DFT results

## amorphous InGaZnO4 cooled from the melt at 270 K/ps, Zn atom (bonded to 4 O at 1.86 to 2.34 Å), defect-free, melt-quenched sample 8
r2SCAN with semicore states results
remark: such values missed their lab check; a learned potential made the glass
⁶⁷Zn quadrupolar coupling constant C_Q: 43.6 MHz